Calculations on Nb2O2I3Br (P1, triclinic) with DFT-PBEsol yield an electron effective mass of 0.95 electron masses.